Simulation summary

r2SCAN+rVV10 predicts that Na3Tl3PdBr8 [C2/m] has an E_form of -1.12 eV per atom. r2SCAN+rVV10 gives Ba2YUS6 [P21/c, no. 14] an E_form of -2.23 eV per atom. r²SCAN predicts that Ti3NbCo2 [P4/mmm, no. 123] has an E_form of -0.24 eV per atom. r²SCAN gives MgCoIn2 [Cmcm, no. 63] an E_form of 0.01 eV per atom. r²SCAN gives ordered Ni3Sn0.5Ge0.5 [P4/mmm, no. 123] an E_form of -0.18 eV per atom. r2SCAN+rVV10 predicts that Rb3Tl3SrBr8 [R-3m, no. 166] has an E_form of -1.63 eV per atom. r²SCAN gives NbNiRh2 [P4/mmm, no. 123] an E_form of -0.48 eV per atom. r2SCAN+rVV10 gives Ba2CaPd4Sb3 [P-4m2, no. 115] an E_form of -0.92 eV per atom. r²SCAN predicts that SrAu2F8 [I-4, no. 82] has an E_form of -2.08 eV per atom. r²SCAN predicts that LiNiU2S5 [Cmc21, no. 36] has an E_form of -1.50 eV per atom. r2SCAN+rVV10 predicts that Y3PtTe [P21/m, no. 11] has an E_form of -1.15 eV per atom. r²SCAN gives Ba2RhRuO6 [C2/m] an E_form of -1.98 eV per atom. r²SCAN predicts that Zr5SbP2 [I4/mcm] has an E_form of -1.19 eV per atom. r2SCAN+rVV10 gives Rb4La3BiS8 [R-3m] an E_form of -1.88 eV per atom. r²SCAN gives Cu2InGa2 [P63/mmc, no. 194] an E_form of -0.04 eV per atom. r2SCAN+rVV10 gives C3H10NO5P [P21/c, no. 14] an E_form of -0.81 eV per atom. r²SCAN gives LaIr5 [P6/mmm, no. 191] an E_form of -0.31 eV per atom. r2SCAN+rVV10 gives MnSn2Te4 [C2/m, no. 12] an E_form of -0.29 eV per atom. r2SCAN+rVV10 gives PtGa2Cl8 [C2/m, no. 12] an E_form of -1.14 eV per atom. r²SCAN gives WCrIr6 [P-6m2] an E_form of -0.29 eV per atom. r²SCAN gives Dy2MgSi2 [P4/mbm, no. 127] an E_form of -0.79 eV per atom. r²SCAN gives Nd2MoO6 [I41/acd] an E_form of -3.12 eV per atom. r²SCAN predicts that Zr4PSe5 [C2/m] has an E_form of -1.58 eV per atom. r²SCAN gives ScMg2Au4Al [R-3m] an E_form of -0.62 eV per atom.